{"compound": "Na2ZnGeTe4", "space_group": "I-4, No. 82", "method": "r2SCAN meta-GGA", "electron effective mass [m_0]": 1.10}
{"compound": "ordered Cd0.6Zn0.4Se0.4Te0.6", "space_group": "R3m, No. 160", "method": "r2SCAN+D3(BJ)", "electron effective mass [m_0]": 0.10}
{"compound": "NaBiOTe", "space_group": "P4/nmm, No. 129", "method": "MVS", "electron effective mass [m_0]": 0.22}
{"compound": "RbBiOTe", "space_group": "R3m, No. 160", "method": "r2SCAN meta-GGA", "electron effective mass [m_0]": 0.29}
{"compound": "Au2TiF6", "space_group": "P-31m, No. 162", "method": "AM05", "electron effective mass [m_0]": 0.74}
{"compound": "K2CdCl2Br2", "space_group": "I4/mmm", "method": "GGA-PBEsol", "electron effective mass [m_0]": 0.44}
{"compound": "CaHg2Zn2Se5", "space_group": "I-4m2", "method": "GGA-PBEsol", "electron effective mass [m_0]": 0.07}
{"compound": "Al2CS", "space_group": "I-42d", "method": "r2SCAN meta-GGA", "electron effective mass [m_0]": 0.32}